{"formula": "non-crystalline InGaZnO4", "case": "Ga atom (bonded to 4 O; 3.61 Å from the defect) at interstitial H (charge -1; as a hydroxyl; nearest metals Zn at 2.4 Å, Ga at 2.5 Å, Ga at 2.7 Å, Zn at 2.9 Å and Zn at 2.9 Å)", "xc": "r2SCAN", "remark": "such values missed their lab check; a learned potential made the glass; it may ionize in a larger cell; metals trap two of the electrons, and in HSE06 such forms are almost never as stable as charge +1", "⁷¹Ga quadrupolar coupling constant C_Q [MHz]": -14.9, "electric-field-gradient (EFG) asymmetry η": 0.81}
{"formula": "a-In–Ga–Zn–O with cation ratio In:Ga:Zn = 3:1:2", "case": "Ga atom (bonded to 4 O; 2.62 Å from the defect) at an O vacancy (charge +2; the missing O was bonded to 1 In, 1 Ga and 2 Zn; nearest metals Zn at 2.0 Å, Zn at 2.3 Å, In at 2.6 Å, Ga at 2.6 Å and In at 3.3 Å)", "xc": "LAK on r2SCAN geometries", "remark": "such values missed their lab check; a learned potential made the glass", "⁷¹Ga quadrupolar coupling constant C_Q [MHz]": 12.3}
{"formula": "amorphous Ga2O3", "case": "Ga atom (bonded to 5 O; 3.49 Å from the defect) at an O vacancy (charge 0; the missing O was bonded to 3 Ga; nearest metals Ga at 1.5 Å, Ga at 1.7 Å, Ga at 2.2 Å, Ga at 3.3 Å and Ga at 3.5 Å)", "xc": "r2SCAN", "remark": "such values missed their lab check; a learned potential made the glass", "⁷¹Ga quadrupolar coupling constant C_Q [MHz]": -13.3, "electric-field-gradient (EFG) asymmetry η": 0.54}
{"formula": "a-In–Ga–Zn–O with cation ratio In:Ga:Zn = 2:2:1", "case": "Ga atom (bonded to 4 O at 1.79 to 1.88 Å), non-defective cell, melt-quench realization 4", "xc": "r2SCAN", "remark": "such values missed their lab check; a learned potential made the glass; the sign means little, as η is near 1", "⁷¹Ga quadrupolar coupling constant C_Q [MHz]": -16.7, "electric-field-gradient (EFG) asymmetry η": 0.97}